Formula & Space group & Case & experiment & Theory & Remark & Computed band gap [eV] \\
\hline
monoclinic GeSi2N4 & #6 & - & - & HSE06@PBE & - & 5.21 \\
rhombohedral ordered Cs0.5Rb0.5F & #166 & (11-20) slab, 4.2 Å film & - & HSE06@PBE & - & 6.32 \\
rhombohedral GeCrTe3 & #148 & sheet, 1 layer & bulk GeCrTe3 (R-3): band gap 0.6 eV (indirect, approximate) & DFT (LDA) & - & 0.19 \\
YH2F & P6/mmm & - & - & revPBE & - & 1.26 \\
LiMg2 & R32 & - & - & DFT (PBE) & - & 0.00 \\
orthorhombic ordered In0.5Ga0.5P & #31 & (110) slab, 10.7 Å film & bulk In0.5Ga0.5P (alloy, F-43m): band gap 1.98 eV & PBE0@PBE & - & 2.40 \\
CdSb2 & Pna21 & - & - & DFT (r2SCAN) & - & 0.89 \\
monoclinic CdCaBr4 & #10 & sheet, 1 layer & - & HSE06@PBE & - & 4.52 \\
monoclinic WZnO4 & - & (001) slab, 7.5 Å film & - & vdW-DF & - & 2.66 \\
LaY5Ta2O14 & C2/m & - & - & DFT (PBEsol) & - & 3.50 \\
Sn2Ge2H & - & sheet, with Cl for the outermost H & - & DFT (LDA) & - & 0.00 \\
HfTaSe4 & P2/m & sheet, 2 layers & - & DFT (PBEsol) & - & 0.00 \\
SiGeCO6 & P2 & - & - & DFT (PBEsol) & - & 4.37 \\
tetragonal Cr2BiAgO8 & #82 & - & - & DFT (r2SCAN) & - & 1.40 \\
Ga2Al3Sb5 & C2 & - & - & DFT (PBE) & - & 0.91 \\
Bi5SbSe9 & - & sheet & - & DFT (PBEsol) & - & 0.71 \\
Mn3Ir & P63/mmc & (10-10) surface, 8.9 Å film & bulk Mn3Ir (L12 (AuCu3 type), Pm-3m): band gap 0 eV (metallic, no gap) & DFT (PBEsol) & doubtful & 0.00 \\
orthorhombic Al2CuAg & #44 & (100) slab, 5.8 Å film & - & DFT (PBE) & - & 0.00 \\
monoclinic Zn4CdMgO6 & #8 & (010) slab, 10.0 Å film & - & vdW-DF-cx & - & 1.45 \\
rock-salt SnSe & Fm-3m & (110) surface, 8.4 Å film & bulk SnSe (Pnma): band gap 0.9 eV (indirect) & DFT (PBEsol) & - & 0.62 \\
Na3LiH4 & Pm-3m & - & - & r²SCAN+D3(BJ)-ATM & - & 4.15 \\
tetragonal ordered AgBr0.25Cl0.25I0.5 & #107 & sheet, 1 layer & - & PBE0@PBE & - & 3.72 \\
PbO & - & sheet & - & HSEsol & - & 3.38 \\
InSb-I & - & - & band gap 0.17 eV (zincblende, 300 K) & DFT (r2SCAN) & doubtful: so small a gap may close between the k-points & 0.02 \\
monoclinic ordered Hf0.5Zr0.5Ge0.5Si1.5N4 & #6 & - & - & HSE06@PBE & - & 3.58 \\
rhombohedral GeSb2SeTe3 & #160 & sheet, 2 layers & - & rev-vdW-DF2 & doubtful: the gap is so narrow that the bands may be crossed or inverted & 0.07 \\
rhombohedral MoSTe & #160 & sheet, 1 layer & - & hybrid DFT (HSE06) & - & 1.53 \\
Na4Cl3F & Pm-3m & - & - & DFT (r2SCAN) & - & 5.76 \\
GaSb-I & - & - & band gap 0.67 eV (298 K) & PBE+rVV10L & - & 0.00 \\
Cu3Sn & P63/mmc & (0001) surface, 8.4 Å film & bulk Cu3Sn (phase not stated): band gap 0 eV (a metal, no gap) & r²SCAN+SOC & - & 0.00 \\
cubic Ba2Si & #225 & (111) slab, 9.3 Å film & - & hybrid DFT (HSE06) & - & 0.53 \\
orthorhombic Ta2O5 & #65 & (010) slab, 13.0 Å film & bulk Ta2O5 (phase not stated): band gap 3.9 eV & HSE06@PBE & - & 2.79 \\